Simulation summary

| Crystal | Symmetry | System | Method | Remark | Result |
|---|---|---|---|---|---|
| WPt3 | P4/mmm | - | MACE-MPA-0 (machine-learned potential) | - | ΔH_f -0.2 eV atom⁻¹ |
| In4 N1 P2 Sb1 | P3m1, trigonal | P3m1-type order, 10% pairs of dissimilar atoms | DFT (PBEsol) | - | average volume per atom 25 Å³ per atom |
| P2 S8 Te1 | C2/m, monoclinic | - | DFT-LDA | doubtful: it includes the strain energy of another functional's geometry | ΔH_f -0.1 eV atom⁻¹ |
| FeTi2Si2 | Immm | - | PET-OMat-S (machine-learned potential) | - | ΔH_f -0.7 eV atom⁻¹ |